First-principles data

unsupported 8-cation-layer (011) slab cleaved from ferroelectric o-HfO2 (Pca21), bulk P along [001], HCl surface density of 1 per 37 Å² on each of the two faces | r2SCAN+rVV10 (remark: not checked against measurements; includes the effect of the field from its faces' net charge; it may have no barrier to the lower form; only metastable) | excess normal force per unit width per face along the 5.22 Å cell edge (positive in tension) -1.28 N/m | surface excess stress per side of the slab, at right angles to the 5.22 Å cell axis (negative if compressive) 0.43 N/m | absolute off-diagonal in-plane component of the excess stress tensor per face, with one axis along the 5.22 Å cell edge 0.09 N/m